Computed values

the aqueous reaction HBr + Al(OH)2(OAl(OH)2(H2O))(H2O) → AlBr(OH)2(H2O) + Al(OH)3(H2O) (undissociated molecules at 1 mol/L in pure water, no explicit solvent) was studied in PBE0-D3(BJ)/SMD//B3LYP-D4 (remark: checked against only a few measurements), where its reaction free energy at 25 °C equals 1.1 kJ/mol.
Within transition-state theory on optB88-vdW//r2SCAN+rVV10, the reaction AlMe2(OiPr) → AlMe(OiPr)* + Me* (AlMe2(OiPr) = isopropoxodimethylaluminium) at a full inhibitor layer of (dimethylamino)trimethylsilane (bound by SiMe3(NMe2) → SiC5H14N* + ½ H2; 2.0 per nm²) on bare (110) face of tungsten (1.48 nm² cell, gas at 10 Pa) (remark: not checked against measurements; from a constrained structure, not a true saddle; the product can fall back, so it assumes a further step that takes 1 s; the top may be a constrained point on the way into the layer; with estimated vibrations) is found to have a lg(r_net / s⁻¹) per site, competing pathways excluded, T = 150 °C of -2.9, a lg(r_net / s⁻¹) per site, competing pathways excluded, T = 250 °C of -4.2 and a lg(r_net / s⁻¹) per site, competing pathways excluded, T = 350 °C of -6.0.
A surface O atom (bonded to 2 H and Hf; accepting an H bond from O, donating an H bond to Se; 0.2 Å above the adsorbate-free surface's top heavy atom) beside reacted H2Se (split into HSe (on Hf) and H (on O)) on hydroxylated (-111) face of monoclinic-phase HfO2 bearing 2.3 terminal and 2.3 bridging OH groups per square nanometer (coverage 0.76 per nm²) was studied in PBEsol ΔSCF on r2SCAN+rVV10 geometries (remark: its lab check passed, but had no case like this; other products may be lower), where its O 1s binding energy (referenced to the vacuum level of the adsorbate-free surface, calibrated to one measured line) equals 538.55 eV and its O 1s CLS relative to the substrate component equals 3.20 eV.
InCl3 adsorbate on the clean (111) surface of iridium (coverage 0.98 per nm², intact) was studied in rev-vdW-DF2 (remark: the same calculation in r2SCAN+rVV10 missed its lab check; counts from the monomer, though the vapour can be largely dimers; at best metastable, as a reacted form is lower in r2SCAN+rVV10), where its energy of adsorption, negative when adsorption is favorable equals -2.51 eV.
NbNiP2 in Pnma (r2SCAN structure, axes b < a < c) was studied in r2SCAN + Boltzmann transport with a constant mean free path (remark: this method missed its lab check; the bands' parts of the mean Hall coefficient nearly cancel, so unequal scattering could change even its sign), where its effective carrier density derived from the magnitude of the averaged Hall coefficient at 295 K equals 1.74 ×10²² cm⁻³ and its ratio of Hall mobility to mean free path (in nm) at 295 K equals 1.40 cm² V⁻¹ s⁻¹.
an O vacancy with added 2 H near the interface of amorphous Al2O3 on amorphous InGa3Zn2O8 (0.7 Å into the amorphous Al2O3 from interface 1) was studied in HSE06 (remark: one site in one model; one charge is only metastable; the passivant doesn't stay bonded at the defect; includes a wider rearrangement of the stack; an unsure charge correction; this method missed its lab check), where its thermodynamic charge-state transition energy (+4/+2) measured from the valence band top of amorphous InGa3Zn2O8 equals 3.43 eV and its thermodynamic charge-state transition energy (+4/0) measured from the valence band top of amorphous InGa3Zn2O8 equals 3.35 eV.
the elementary step Si2Cl6* + * → SiCl2SiCl3* + Cl* on NiSi2(111) with Si termination was studied in rev-vdW-DF2, where its length of the breaking Si-Cl bond in the transition state equals 2.16 angstrom, its magnitude of the imaginary frequency at the transition state in the rigid-slab approximation equals 62 cm^-1, its Bader charge on the adsorbate in the transition state (net) equals -0.41 e and its E_ZPE(TS) − E_ZPE(IS) equals -0.03 eV.
Interstitial O (O_i) in zinc telluride was studied in HSE06, where its shortest O–Zn bond length, q = 0 equals 1.88 angstrom and its shortest O–Zn bond length, q = -2 equals 2.01 angstrom.